We ran LDA on the (110) face of Ir3HfSc2 (P4/mmm, #123) (film thickness 8.8 Å) (remark: doubtful) and found that its N(E) within ~0.2 eV of EF is 0.696 states/eV per atom.
When AlNiGd (P-62m, #189) is calculated with HISS, the N(E) within ~0.4 eV of EF is 0.493 states/eV per atom, the spin polarization ratio near the Fermi energy is 6.07 % and the largest local spin magnetic moment μ_spin is 7.171 μ_B.
When a Ga_Se^0 center (site 1 of 2) in AlGa3Se2S2 (P3m1, #156) (32 atoms/cell) is calculated with r2SCAN+D3(BJ) (remark: doubtful: the moment doesn't fit the electron count, so bands are partly filled on this k-mesh), the total spin magnetic moment of the cell is 0.556 μ_B and the largest local spin magnetic moment μ_spin is 0.107 μ_B.
When the (010) face of Sn4AuSb3 (Pmn2_1, #31) (film thickness 8.0 Å) is calculated with rMS-RPBEl, the VBM depth below vacuum is 4.50 eV.